formula  method  remark  effective workfunction Φ_eff [eV]
interface between Tl3Cu and amorphous HfO2  DFT-r2SCAN  a learned potential made the glass; this method failed a lab check: effective work function on HfO₂  3.813
interface between crystalline Ru3Pd and amorphous Al2O3, with 7 O/nm² at the interface  DFT-r2SCAN  a learned potential made the glass; this method failed its lab check  6.180
interface between V3Ru and amorphous HfO2  DFT-r2SCAN  a learned potential made the glass; this method failed a lab check: effective work function on HfO₂  3.771
interface between crystalline WZrC2 and amorphous ZrO2, with 2 O/nm² at the interface  DFT-r2SCAN  a learned potential made the glass; this method failed its lab check  4.450
interface between crystalline Ta3Mo and amorphous Al2O3  DFT-r2SCAN  a learned potential made the glass; this method failed its lab check  4.126
crystalline Mo3ZrC4 on amorphous Al2O3  DFT-r2SCAN  a learned potential made the glass; this method failed its lab check  4.016
largely disordered AlIr on amorphous HfO2 with 7 O/nm² between them  DFT-r2SCAN  a learned potential made the glass; this method failed its lab check  4.497
interface between crystalline Hf3NbN4 and amorphous HfO2, with 2 O/nm² at the interface  DFT-r2SCAN  a learned potential made the glass; this method failed its lab check  3.701
interface between crystalline TiZrN2 and amorphous ZrO2, with 2 O/nm² at the interface  DFT-r2SCAN  a learned potential made the glass; this method failed its lab check  4.122
interface between crystalline Hf3ZrC4 and amorphous ZrO2, with 4.5 O/nm² at the interface  DFT-r2SCAN  a learned potential made the glass; this method failed its lab check  3.491
interface between crystalline Mo3NbN4 and amorphous ZrO2, with 2 O/nm² at the interface  DFT-r2SCAN  a learned potential made the glass; this method failed its lab check  4.173
interface between crystalline TaTiC2 and amorphous HfSiO4, with 7 O/nm² at the interface  DFT-r2SCAN  a learned potential made the glass; this method failed its lab check  3.976